Simulation summary

We ran LAK on r²SCAN geometries on an In atom (bonded to 5 O; 3.93 Å from the defect) at an O vacancy holding one H (charge -1; as H on metal; the missing O was bonded to 3 In and 1 Ga; nearest metals Zn at 1.4 Å, In at 1.8 Å, In at 2.3 Å, Ga at 3.0 Å and Ga at 3.5 Å) in InGaZnO4 (amorphous, low density, 5.53 g/cm³) (remark: such values missed their lab check, which had only other elements; a learned potential made the glass; metals trap two of the electrons, and in HSE06 such forms are almost never as stable as charge +1; includes a lasting rearrangement of the glass) and found that its indium-115 quadrupolar coupling C_Q is 139 MHz.